Crystal; Space group; Theory; Unscreened plasma energy of the conduction electrons [eV]; Smallest principal Drude plasma energy ħω_p [eV]; Lowest plasmon energy [eV]; LSPR quality factor −ε′/ε″ (λ = 633 nm); Solar absorptivity of the opaque material [%]; Daylight transmission at 10 nm thickness [%]
La2Au4InGa3; P-4m2; r2SCAN; 5.02; 4.58; 11.31; 0.37; 38; 31